Simulation summary

crystal  system  theory  remark  effective coordination number (ECN) in cation layer 1, counting from the positively polarised face  effective coordination number (ECN) in cation layer 2, counting from the positively polarised face  effective coordination number (ECN) in cation layer 3, counting from the positively polarised face  effective coordination number (ECN) in cation layer 4, counting from the positively polarised face  effective coordination number (ECN) in cation layer 5, counting from the positively polarised face  effective coordination number (ECN) in cation layer 6, counting from the positively polarised face
unsupported 8-cation-layer (101) slab cleaved from ferroelectric o-HfO2 (Pca21)  polar axis c, with 3 NH3 taken up on each face per 36 Å² cell  r²SCAN+rVV10  not checked against measurements; it may have no barrier to the lower form; only metastable  6.3  6.7  6.7  6.6  6.5  6.5